| Formula | Symmetry | System | Method | Remark | Result |
|---|---|---|---|---|---|
| TiSi2 | #70 | vacancy-mediated migration of antimony, substituting for Si, as a complex with a vacant Si site, axes ordered a < b < c | r²SCAN | not checked against measurements; activation energies built on it missed their lab check | migration barrier (within the (001) plane) 0.94 eV; upper bound on the migration barrier (in all three dimensions) 1.03 eV; top of the highest hop in which the guest moves (above the lowest guest-vacancy pair) 0.74 eV |
| diffusion of the interstitial H in bulk NiAl | - | - | r²SCAN | this method missed its lab check | migration barrier 0.55 eV |
| diffusion of the Si vacancy along the (112)[1-10] symmetric tilt grain boundary in C11b MoSi2 | - | - | GGA-PBEsol | not checked against measurements | migration barrier (along [1-10]) 1.19 eV; migration barrier (along [11-1]) 1.17 eV; migration barrier in the easiest direction minus the bulk's 0.58 eV; migration barrier in the easiest direction minus the bulk's, plus the segregation energy -0.96 eV |
| zinc blende InP | - | helium diffusing interstitially, path: the lowest for long-range travel, charge 0 | r²SCAN | - | migration barrier 0.55 eV |
| ZrB2 | #191 | vacancy-mediated migration of silicon, substitutional on the Zr site, paired with V_Zr | RPBE on r²SCAN geometries | not checked against measurements; activation energies built on it missed their lab check | migration barrier (within the (001) plane) 4.28 eV; upper bound on the migration barrier (in all three dimensions) 7.93 eV; top of the highest hop in which the guest moves (above the lowest guest-vacancy pair) 4.28 eV |
| Ti2N | #136 | vacancy-mediated migration of iron, substitutional on the Ti site, paired with V_Ti | PBEsol on r²SCAN geometries | not checked against measurements; activation energies built on it missed their lab check | migration barrier (within the (001) plane) 2.36 eV; upper bound on the migration barrier (in all three dimensions) 2.36 eV; top of the highest hop in which the guest moves (above the lowest guest-vacancy pair) 2.14 eV |
| V2AlC | #194 | gold diffusing interstitially | optB86b-vdW on r²SCAN geometries | not checked against measurements | migration barrier (within the (001) plane) 0.25 eV; upper bound on the migration barrier (in all three dimensions) 8.20 eV; solution energy at the highest saddle (against bulk Au) 3.15 eV |
| CoSi2 | Fm-3m | Pd migration by the interstitial mechanism | optB86b-vdW on r²SCAN geometries | not checked against measurements; a structure wasn't relaxed in its final electronic state | migration barrier (in all three dimensions) 2.66 eV; solution energy at the highest saddle (against bulk Pd) 2.71 eV; energy of the true interstitial above the lowest form, where it takes a host atom's site 0.44 eV; migration barrier as a true interstitial, never resting on a host atom's site 4.00 eV |
| W | #229 | vacancy-mediated migration of lanthanum, substitutional on the W site, paired with V_W | r²SCAN | not checked against measurements | migration barrier (in all three dimensions) 3.07 eV; top of the highest hop in which the guest moves (above the lowest guest-vacancy pair) 3.07 eV |
| TiB2 | #191 | zinc diffusing interstitially | r²SCAN | not checked against measurements | migration barrier (within the (001) plane) 1.88 eV; migration barrier (in all three dimensions) 2.43 eV; energy of the true interstitial above the lowest form, where it takes a host atom's site 1.71 eV; migration barrier as a true interstitial, never resting on a host atom's site 0.16 eV |
| rock salt TaC | #225 | diffusion of tantalum-site indium via tantalum vacancies, path: the lowest for long-range travel | RPBE | not checked against measurements | migration barrier 5.04 eV |
| Al | #225 | vacancy-mediated migration of gallium, substitutional on the Al site, paired with V_Al | PBEsol on r²SCAN geometries | not checked against measurements | migration barrier (in all three dimensions) 0.64 eV; top of the highest hop in which the guest moves (above the lowest guest-vacancy pair) 0.40 eV; solute-vacancy binding energy (positive if they attract) 0.07 eV |